Simulation summary

* 3R-MoSe2 [R3m], -1% uniaxial strain along [11-20]: HSE06+D3 lattice constant a 3.263 Å, lattice constant c 19.66 Å, density 7.021 g/cm³, mean distance to the nearest neighbour 2.500 Å, shortest distance from Se to its first shell of neighbours 2.500 Å, longest distance from Se to its first shell of neighbours 2.509 Å [experiment: unstrained MoSe2 (2H, P63/mmc): density = 6.9 g/cm³; unstrained MoSe2 (3R, R3m): a = 3.296 Å]
* BaPdO3 [C2/m]: DFT (r2SCAN) lattice constant a 10.01 Å, lattice constant b 5.702 Å, lattice constant c 5.317 Å, density 6.486 g/cm³, mean distance to the nearest neighbour 2.158 Å, β of the conventional cell 100.2 °